| compound | system | theory | remark | result |
|---|---|---|---|---|
| H$_2$O$_2$ on acac-precovered Ir(111) (3.1 acac/nm²) | 1.61 nm² cell, acac: acetylacetonate | r2SCAN+rVV10//rev-vdW-DF2 | the same calculation in rev-vdW-DF2 missed its lab check on clean surfaces; the layer has a lower arrangement that the search missed; the search may have missed a lower arrangement of the layer | adsorption energy ΔE$_{ads}$ (exothermic negative) -0.57 eV |
| IrCl3/IrSi(011) (b < a < c setting, Si-terminated) with 12.7 H/nm² preadsorbed | 1.57 nm² cell | RPBE//rev-vdW-DF2 | the same calculation in rev-vdW-DF2 missed its lab check on clean surfaces; it may split as it lands | adsorption energy ΔE$_{ads}$ (exothermic negative) -2.58 eV |
| Ni(Me-amd)2 adsorbed on Al/Ni-terminated NiAl(110) precovered with 7.3 CH3 per nm² | 1.64 nm² cell, Me-amd: N,N'-dimethylacetamidinate | RPBE//rev-vdW-DF2 | the same calculation in rev-vdW-DF2 missed its lab check on clean surfaces; the surface itself rearranges; a bond is so stretched that an adsorbate may be little more than its pieces; the layer rearranges into a higher form than its reference, and a lower one may exist | adsorption energy ΔE$_{ads}$ (exothermic negative) 2.57 eV; ΔΔE_ads vs. clean surface (positive = weaker binding) 3.54 eV |
| Ru(C2H5)Cp(CO)2 adsorbed on Ru(0001) precovered with 7.5 O per nm² | slab area 1.59 × 10⁻¹⁴ cm² per cell | rev-vdW-DF2 | this method missed its lab check on clean surfaces; an adsorbed state may be short-lived | adsorption energy ΔE$_{ads}$ (exothermic negative) -2.18 eV; ΔΔE_ads vs. clean surface (positive = weaker binding) 0.63 eV |